Calculated properties

The (110) surface of InGaSb2 [I-42d] (8.9 Å film) was studied in r²SCAN, where its conduction band minimum below the vacuum level equals 3.89 eV.
ScPtGa [Pnma, No. 62] was studied in r²SCAN, where its DOS within ~0.4 eV of E_F equals 0.489 states/eV per atom.
Within r2SCAN+rVV10, Nb substituting for W (site 3 of 3) in W3MoS2Te6 [Pmm2] (1 in 6) is found to have a cell length a of 3.449 angstrom, a lattice constant b of 14.04 angstrom, a cell length c of 5.991 angstrom, a mean distance between the dopant and its 6 nearest neighbours of 2.769 angstrom and a ΔV/V (per-atom volumes) of 1.203 %.
Sulfur incorporated on the iodine sublattice (SI) in a sheet of SrHI (site fraction 1/8) was studied in LDA, where its conduction band minimum below the vacuum level equals 5.95 eV.
A (100) slab of Na2MgSnSe4 [I-4, No. 82] (6.9 Å thick) was studied in GGA-PBEsol, where its VBM depth below vacuum equals 5.75 eV.
Within GGA-PBEsol, a neutral missing titanium atom (VTi) in TiMnAl2 [P4/mmm, No. 123] (supercell size: 32 atoms) (remark: doubtful) is found to have a total spin moment per cell of 19.05 μB.
Within GGA-PBEsol, a neutral missing aluminum atom (VAl) in TiPt2Al [P4/mmm, No. 123] (supercell size: 32 atoms) is found to have a DOS within ~0.4 eV of E_F of 0.628 states/eV per atom.
MgCdSc3Ag [I4/mmm, No. 139] was studied in r²SCAN, where its bulk modulus equals 69 GPa.